{"formula": "orthorhombic Tl2GeO3", "sg": "#36", "xc": "HSE06 with spin-orbit coupling where it matters, over all directions", "conduction-band effective mass [m_e]": 0.43}
{"formula": "tetragonal Li2MgC3", "sg": "#118", "xc": "r²SCAN, without spin-orbit coupling, over all directions", "conduction-band effective mass [m_e]": 0.43}
{"formula": "orthorhombic Be3TeSe2", "sg": "#36", "xc": "r²SCAN+rVV10, without spin-orbit coupling, over all directions", "conduction-band effective mass [m_e]": 0.39}
{"formula": "orthorhombic La2ThHfO7", "sg": "#63", "xc": "r²SCAN+rVV10", "conduction-band effective mass [m_e]": 0.89}
{"formula": "hexagonal BeBCN3", "sg": "#176", "xc": "DFT-r2SCAN", "conduction-band effective mass [m_e]": 0.39}
{"formula": "rhombohedral RbKBi(BO3)(CO3)", "sg": "#166", "xc": "r²SCAN+rVV10", "conduction-band effective mass [m_e]": 0.63}
{"formula": "tetragonal AlSbO4", "sg": "#109", "xc": "r²SCAN+rVV10", "conduction-band effective mass [m_e]": 0.33}
{"formula": "orthorhombic CsTbTeCl2", "sg": "#62", "xc": "r²SCAN+rVV10", "conduction-band effective mass [m_e]": 0.76}
{"formula": "monoclinic Tl2Ge2O5", "sg": "#5", "case": "carriers: electrons", "xc": "HSE06 with spin-orbit coupling where it matters, over all directions", "conduction-band effective mass [m_e]": 1.09}
{"formula": "Ag3Zn8AuSc4O16", "sg": "P-3m1", "xc": "r²SCAN, over all directions", "conduction-band effective mass [m_e]": 0.54}
{"formula": "kyawthuite (BiSbO4)", "sg": "#15", "xc": "DFT-r2SCAN", "conduction-band effective mass [m_e]": 0.80}
{"formula": "8H-SiC", "xc": "r²SCAN, without spin-orbit coupling, over all directions", "conduction-band effective mass [m_e]": 0.37, "lab value": "SiC (α, wurtzite, P63mc): electron mass = 0.6 m_e"}
{"formula": "rhombohedral SrMgS2", "sg": "#166", "xc": "r²SCAN+rVV10, without spin-orbit coupling, over all directions", "conduction-band effective mass [m_e]": 0.44}
{"formula": "GaCl3", "sg": "P21/c", "xc": "DFT-r2SCAN", "conduction-band effective mass [m_e]": 0.70}
{"formula": "rhombohedral NdAlO3", "xc": "r²SCAN, without spin-orbit coupling, over all directions", "conduction-band effective mass [m_e]": 0.87}
{"formula": "rhombohedral LiSbO3", "sg": "#148", "xc": "r²SCAN+rVV10, without spin-orbit coupling, over all directions", "conduction-band effective mass [m_e]": 0.45}
{"formula": "monoclinic TlGa3(BO3)4", "sg": "#13", "xc": "r²SCAN+rVV10", "conduction-band effective mass [m_e]": 0.66}
{"formula": "monoclinic Ga(NH2)F2", "sg": "#9", "xc": "DFT-r2SCAN", "conduction-band effective mass [m_e]": 0.47}
{"formula": "tetragonal Mg2ZnO3", "sg": "#139", "xc": "HSE06 with spin-orbit coupling where it matters, over all directions", "conduction-band effective mass [m_e]": 0.32}
{"formula": "trigonal LiCaTeI", "sg": "#164", "xc": "r²SCAN+rVV10", "conduction-band effective mass [m_e]": 0.69}
{"formula": "monoclinic ordered Ge0.75Si0.25O2", "sg": "#14", "xc": "r²SCAN, without spin-orbit coupling, over all directions", "conduction-band effective mass [m_e]": 0.33}
{"formula": "Cu3Ga3Si5P8S4", "sg": "I-4", "xc": "r²SCAN, without spin-orbit coupling, over all directions", "conduction-band effective mass [m_e]": 0.52}
{"formula": "orthorhombic La3InO6", "sg": "#36", "xc": "r²SCAN+rVV10", "conduction-band effective mass [m_e]": 0.59}
{"formula": "hexagonal CaO", "sg": "#194", "xc": "r²SCAN, without spin-orbit coupling, over all directions", "conduction-band effective mass [m_e]": 0.73, "lab value": "CaO (phase not stated): electron mass = 0.68 m_e (700 to 800 K, polaron, Hall mobility)"}